Q: What does DFT-HSE06 give for B on Si's site with added H near the interface of SiO2 on Si0.75Ge0.25(001) strained to Si (3.5 Å from interface 1 on the Si0.75Ge0.25 side) (remark: one site in one model; not checked against measurements)?
A: The binding energy (positive if bound) relative to interstitial H 8.3 Å into the Si0.75Ge0.25 (Fermi level at the VBM of Si0.75Ge0.25) is 0.94 eV, the binding energy (positive if bound) relative to interstitial H 8.3 Å into the Si0.75Ge0.25 (Fermi level at mid-gap of Si0.75Ge0.25) is 0.94 eV and the binding energy (positive if bound) relative to interstitial H 8.3 Å into the Si0.75Ge0.25 (Fermi level at the CBM of Si0.75Ge0.25) is 0.02 eV.